VNbTi2 (space group Imm2, no. 44) by r²SCAN => maximum atomic magnetic moment μ_max 1.93 Bohr magnetons, μ_0M_s 0.00 T, Fermi-level spin polarization magnitude 0.00 %, energy of the lowest non-ferromagnetic order relative to the ferromagnetic state -110 meV per magnetic atom
SnSi6 (space group C2/m) by r²SCAN => E_form 0.04 eV atom⁻¹
Cd6TeSe5 (space group P3m1) by r2SCAN+rVV10 => modulus of rigidity (G) 14 GPa, modulus of elasticity in tension 39 GPa
InAl3O6 (space group Pnma) by HSE => calculated band gap 4.93 eV
ScSr4O5 (space group P-3m1, no. 164) by r²SCAN => E_form -2.99 eV atom⁻¹
SnHgSr2 (space group P4/mmm, no. 123) by r2SCAN+rVV10 => net spin moment 0.00 μB per atom
La2Y2MnFe3O12 (space group P21/c) by r²SCAN => E_form -2.83 eV atom⁻¹
Mo8SrO12 (space group P4/mnc, no. 128), double counting: following, bands: r2scan, kelvin: 600 by r2SCAN+DMFT at 600 K => magnetic-ion character at the poorer band edge in DMFT, set to 0 if gapless or if a wide band determines the gap 0.00 %
SnBe4S4 (space group R3m, no. 160) by r2SCAN+rVV10 => net spin moment 0.00 μB per atom
AgSbSe (space group P-1) by r2SCAN+rVV10 => average volume per atom 26.6 Å³ per atom
TcFe2B (space group Cmcm) by r²SCAN => maximum atomic magnetic moment μ_max 2.40 Bohr magnetons, μ_0M_s 0.00 T, Fermi-level spin polarization magnitude 0.00 %, energy of the lowest non-ferromagnetic order relative to the ferromagnetic state -74 meV per magnetic atom
MnFeF6 (space group C2/c) by r2SCAN+U => modulus of rigidity (G) 32 GPa, modulus of elasticity in tension 70 GPa